DFT results

hexagonal Zn2FeScO5 in P63/mmc, (10-10) surface by r²SCAN+U -> γ_surf 1.1 J/m^2
tetragonal PbBiOF3 in P4/nmm, (102) surface by DFT (r2SCAN) -> γ_surf 0.3 J/m^2
Ti5Mn8 in Cm, (112) surface by DFT (r2SCAN) -> γ_surf 2.1 J/m^2
BaAu2O2 in I41/amd, (103) surface by DFT (r2SCAN) -> γ_surf 0.6 J/m^2
tetragonal TlAgHg2Te4 in I-42m, (102) surface by r²SCAN+rVV10 -> γ_surf 0.3 J/m^2
tetragonal Zr4Ru in I4/m, (130) surface by DFT (r2SCAN) -> γ_surf 1.8 J/m^2
MoMn2B4 in Immm, (101) surface by DFT (r2SCAN) -> γ_surf 2.1 J/m^2
rhombohedral Mn4CuZnGa2 in R-3m, (0001) surface by DFT (r2SCAN) -> γ_surf 1.5 J/m^2
orthorhombic BiGaO3 in Pcca, (010) surface by DFT (r2SCAN) (remark: may be polar) -> γ_surf 2.0 J/m^2
tetragonal VPd6Ga in P4/mmm, (113) surface by DFT (r2SCAN) -> γ_surf 1.6 J/m^2
orthorhombic Tl4In2TeSe4 in Cmc21, (001) surface by r²SCAN+rVV10 (remark: may be polar) -> γ_surf 0.4 J/m^2
WCo3 in P-6m2, (10-12) surface by DFT (r2SCAN) -> γ_surf 2.2 J/m^2